Within SOGGA, MgCdCu2O4 (Cmmm) (remark: doubtful: the cell and its end members may not have kept one structure) is found to have an energy of mixing from MgCd3O4 and MgCu3O4 in the Cmmm structure of 25.25 meV/atom.